At the r²SCAN+rVV10 with HSE06 band edges level, the tetragonal SnO (001)/orthorhombic RuP2 (101) heterointerface shows a VBO (SnO − RuP2) of 0.08 eV and a CBO (SnO − RuP2) of -0.72 eV.

According to r²SCAN+rVV10, Ta(110) on NaCl(001) (rock salt structure) (remark: this method failed a lab check: a work of adhesion's change between two substrates) has a reversible work per unit area to separate the interface into two free surfaces of 0.38 J/m2, a work of adhesion Wad (at most 2γ_metal) of 0.38 J/m2 and a Young–Dupré contact angle of 150 °.

According to a dielectric-dependent hybrid + spin-orbit coupling, BaHf0.75Ti0.25O3/BaSnO3 on BaHf0.75Ti0.25O3(001) has a VBO (BaHf0.75Ti0.25O3 − BaSnO3) of 0.266 eV, a theoretical band gap Eg of BaHf0.75Ti0.25O3 of 4.409 eV and a theoretical band gap Eg of BaSnO3 of 3.028 eV.

At the r²SCAN+rVV10 level, I41md NbP(103) on Im-3m W(110) shows a work per unit area to separate the interface into two free surfaces of 4.49 J/m2, a shortest interatomic distance across the interface of 2.37 Å and a contact potential difference of 0.02 eV.